Calculated properties

VSiO(PO4)2 [P4/ncc] | r²SCAN+U | bulk elastic modulus 36 GPa
Li2SrSiTe4 [I-42m] | r²SCAN+rVV10 | ΔEf -0.99 eV/atom
Cr5C4N [Amm2], (010) face, without spin polarization | DFT (PBEsol) | E_surf 3.85 J/m2
ZnSn2Cl6 [C2/c] | DFT (r2SCAN) | signed distance to the hull of all other phases (positive above) 8 meV atom⁻¹
AlSiAs [P3m1], temperature: 300 | Boltzmann equation in r²SCAN | κl,avg at T = 300 K (r²SCAN) 63.3 W/(m·K) | minimum principal component of κph(300 K) from the BTE at the r²SCAN level 49.36 W/(m·K) | ratio of κL in the most conductive direction to that in the least conductive at 300 K (Boltzmann transport, r²SCAN) 1.42 | average phonon linewidth-to-frequency ratio at 300 K from the Boltzmann transport equation with r2SCAN 0.32 % | coherence fraction κC/(κP + κC) at 300 K from r2SCAN BTE calculations 0.28 %
MgHfAgB3 [R-3m] | phonons alone in r²SCAN, at 300 K | mean free path of conduction electrons at 300 K with the r2SCAN meta-GGA 25.1 nm
Bi8SiF6 [P422], wavelength: 193 | HSE06 with independent particles | optical absorption coefficient at 193 nm (HSE06 bands) 120.14 per μm | electronic dielectric constant ε∞ (HSE06, IPA) 10.40
K2Se5 [C2/m] | DFT (r2SCAN) | bulk elastic modulus 24 GPa